Simulation summary

crystal	space group	case	method	remark	result
ZnInGaO4	R3m	Fe on Ga's site, ordered model, neutral, 5 unpaired electrons, 1e20 defects/cm³	PBEsol (partly with r2SCAN force constants) + T-matrix and Boltzmann transport	the same calculation in r2SCAN missed its lab check; leaves out scattering by the defect's spin or reorientation; the real, disordered material conducts heat much less well	average phonon-defect scattering rate at 0.5 THz due to the mass difference only 0.00024 ns⁻¹; average phonon-defect scattering rate at 1 THz due to the mass difference only 0.0038 ns⁻¹; average phonon-defect scattering rate at 1.5 THz due to the mass difference only 0.020 ns⁻¹; average phonon-defect scattering rate at 2 THz due to the mass difference only 0.059 ns⁻¹; average phonon-defect scattering rate at 3 THz due to the mass difference only 0.14 ns⁻¹; average phonon-defect scattering rate at 4 THz due to the mass difference only 0.88 ns⁻¹
hexagonal La2O3	P-3m1	Bi on La's site, in the growth that favours it most, with chemical potentials relative to the elements of -1.83 eV for Bi and -7.53 eV for La	r2SCAN with HSE06 band edges	not checked against measurements	charge-state 0 formation energy (E_F at the VB maximum) 0.28 eV; charge-state -1 formation energy (E_F at the VB maximum) 4.61 eV; charge-state -2 formation energy (E_F at the VB maximum) 8.40 eV; charge-state -3 formation energy (E_F at the VB maximum) 12.54 eV; charge-state -4 formation energy (E_F at the VB maximum) 16.87 eV; E_form (E_F at midgap) 0.28 eV
an isolated pair of neutral Mn and Br atoms	-	lowest electronic state found, relative to the separate atoms	scalar-relativistic MP2	not checked against measurements	two-body interaction energy at 0.4 Å separation 2782.0 eV; two-body interaction energy at 0.45 Å separation 1951.3 eV; two-body interaction energy at 0.5 Å separation 1417.2 eV; two-body interaction energy at 0.6 Å separation 806.9 eV; two-body interaction energy at 0.7 Å separation 482.2 eV; two-body interaction energy at 0.8 Å separation 292.3 eV
C in place of N at the 180° domain wall on (21-30) in wurtzite AlN	-	an IDB* with a kink every 2½ cells, whose step moves those kinks, charge -1, one defect per 82 Å² of wall	PBEsol on r2SCAN+rVV10 geometries	not checked against measurements	barrier to domain-wall motion in the defect-free reference, same wall area 0.940 eV
Si44O66 model of amorphous SiOₓ with x = 1.5	-	reaction Si-Si + H2O → Si-OH + H-Si of one molecule with one Si-Si bond, at one 2.41 Å bond picked for a low transition state, with the attacked Si bonded to 2 O and 2 Si, and the leaving Si to 4 Si at angles of 97°, 118° and 121° to the bond	rev-vdW-DF2 on r2SCAN+rVV10 geometries	not checked against measurements; the glass is a bond-switching model	energy of the pre-reaction complex relative to the gas-phase molecule and the bare glass 0.06 eV
electron-induced dipolar dissociation of gaseous Ni(OH)2 into Ni(OH)⁺ and OH⁻	-	-	B2GP-PLYP-D3(BJ)//ωB97X-D3(BJ)	not checked against measurements	thermodynamic threshold energy at 0 K 10.75 eV
SiGe (F-43m) with Bi on 6.25% of the Si sites (1.5×10²¹ cm⁻³)	-	ordered alloy, periodic array of neutral dopants, at the undoped r2SCAN lattice, no spin-orbit coupling	HSE06 on r2SCAN geometries	this method missed its lab check	calculated doping-induced band gap change between the host-like band edges -0.140 eV
pristine TiN(100)	-	ordered monolayer of the phosphonic acid C6H7O3P (R-PO(OH)2 → RPO3H* + ½ H2, R = phenyl), packing density 3.74 molecules/nm², 1 per supercell	rev-vdW-DF2	this kind of calculation missed its lab check; such tilts were far too large	tilt angle of the tails relative to the surface normal 36 deg
HF(aq)	-	singlet	ωB97M-V/SMD//B3LYP-D4 with no outer waters	-	HOMO energy -14.327 eV; LUMO eigenvalue (state may have diffuse character) 2.126 eV; continuum solvation free energy ΔG_solv -17.9 kJ mol⁻¹; electric dipole moment (μ) 2.17 D
Ba,W-codoped polar orthorhombic ZrO2 (Pca2₁) with 6.25% Ba and 6.25% W on the cation sites	-	zero pressure, one Zr28Ba2W2O64 SQS	DFT (r2SCAN)	not checked against measurements; the polar phase is strongly distorted	direction-averaged optical permittivity 5.03
Si(100)-(2×1), with one H on each dimer atom	-	C atom (in C11H21O2; bonded to 2 C and O) of reacted 2,2,6,6-tetramethyl-3,5-heptanedione (enol) (turned into C11H21O2 (with H from the slab, on Si)), coverage 0.42 per nm²	PBEsol ΔSCF on r2SCAN+rVV10 geometries	not checked against measurements; other products may be lower	core-level C 1s binding-energy shift (relative to C bonded to O and 2 C in gaseous Hthd, 1.32, 1.37 and 1.51 Å from its heavy neighbours) -1.73 eV
gas-phase dissociation TiCl4(NCMe) → TiCl4 + MeCN	-	NCMe: acetonitrile	r2SCAN-D4//ωB97X-D3(BJ)	not checked against measurements	bond strength (BDE, 0 K) 0.39 eV
product complex (PC) for the ligand exchange Ga(CH3)3(g) + AlH3(g) → GaH(CH3)2(g) + AlH2(CH3)(g)	-	S = 0	ωB97M-V//ωB97X-D3(BJ)	not checked against measurements	relative enthalpy ΔH at 298 K (isolated reactants taken as zero) -131.9 kJ mol⁻¹
cubic zinc-blende Al0.83Sc0.17N with 2.08% of the cations substituted by Y	-	zero pressure, one Al39Sc8YN48 SQS	r2SCAN+rVV10	-	volume per cation 22.27 Å3
CH3 on Cu(111)	-	slab area 0.9 × 10⁻¹⁴ cm² per cell	rev-vdW-DF2	at best metastable in rev-vdW-DF2; a forced packing, past saturation	WF at 11.1 per nm² 4.67 eV; mean atoms-in-molecules (Bader) net charge per adsorbate at 11.1 per square nanometre -0.26 e
oxygen vacancy (V_O) in amorphous indium gallium zinc oxide with In:Ga:Zn = 1:3:2	-	average over samples	HSE06 (relaxed in HSE06)	a learned potential made the glass; not checked against measurements; the RPA puts such levels lower in energy	+2/0 transition level depth below the conduction band edge, from the global-minimum site of each charge state 0.15 eV